First-principles data

Compound, Space group, System, Functional, Remark, Result
ZrHf2C3, P-3m1, "Nb_{Zr}, x_Nb = 12.5%", hybrid DFT (HSE06), -, electronic DOS in a window of about ±0.4 eV centered on the Fermi energy 0.111 states/eV per atom
Au2CaSi2, -, "(100)-oriented film, ~11 Å thick, outermost Au replaced by Ag", DFT (PBEsol), -, E_vac − EF 4.30 eV
GeSe2, I-42d, "Te_{Ge}, 1 in every 16 substituted", hybrid DFT (HSE06), -, lattice parameter a 6.119 Å; unit-cell parameter c 9.328 Å; mean distance between the dopant and its 4 nearest neighbours 2.649 Å; lattice volume change on a per-atom basis 1.464 %
Na3AsS4, Pmn2_1, -, DFT-LDA, doubtful: it includes the strain energy of another functional's geometry, formation energy -0.76 eV per atom
FeMg2O4, Fddd, "neutral Fe_{Mg}, 28-atom supercell, referenced to the pure elements", hybrid DFT (HSE06), doubtful: it includes the strain energy of another functional's geometry, ΔEf -1.52 eV
AuAg2, I4/mmm, "neutral Ag-on-Au antisite, 27-atom cell", hybrid DFT (HSE06), -, electronic DOS in a window of about ±0.4 eV centered on the Fermi energy 0.249 states/eV per atom
PdPtRhNb, I-4m2, -, DFT (PBEsol), -, electronic DOS in a window of about ±0.4 eV centered on the Fermi energy 0.690 states/eV per atom; isotropic shear modulus μ (Hill approximation) 115.6 GPa; Young's modulus E in the Hill approximation 302.5 GPa; elastic constant C11 354.0 GPa; elastic constant C12 217.3 GPa; elastic constant C13 209.6 GPa
GaZr4PN2, P-6m2, -, DFT (r2SCAN), -, lattice parameter a 3.344 Å; unit-cell parameter c 12.96 Å
Ti4Ga5Sn, P4/m, -, DFT (PBEsol), -, V/N 15.9 Å3/atom
W2MoReS8, Imm2, "Bi substituting for W, 1 in 4", r2SCAN+rVV10, -, electronic DOS in a window of about ±0.4 eV centered on the Fermi energy 0.368 states/eV per atom
Al3GaIn2P6, Pm, "Ge_{In} (site 2 of 2), 1 in every 4 substituted", r2SCAN+D3(BJ), doubtful, net magnetic moment of the simulation cell (spin only) 0.075 μ_B; highest spin moment of any atom 0.013 μ_B
Au2In, Cmc21, "Cd substituting for In, 1 in 12", r2SCAN+SOC, -, electronic DOS in a window of about ±0.4 eV centered on the Fermi energy 0.290 states/eV per atom
Y3Co2Sn3, C2/m, -, DFT (r2SCAN), -, lattice parameter a 16.47 Å; cell length b 4.354 Å; unit-cell parameter c 5.040 Å; crystal density 6.911 g/cm3; average nearest-neighbour interatomic distance 2.724 Å; β angle of the conventional unit cell 100.0 °
A15 IrCr3, -, "Sn_{Ir}, x_Sn = 12.5%", DFT (PBEsol), -, electronic DOS in a window of about ±0.4 eV centered on the Fermi energy 1.267 states/eV per atom
Ag2VAsO6, P-1, "Pb substituting for Ag (3-fold site), 1 in 8", DFT (r2SCAN), -, net magnetic moment of the simulation cell (spin only) 1 μ_B; highest spin moment of any atom 0.663 μ_B
(100)-oriented PdSr3Ba2 surface, Immm, 8.8 Å thick film, DFT (PBEsol), -, E_vac − EF 2.54 eV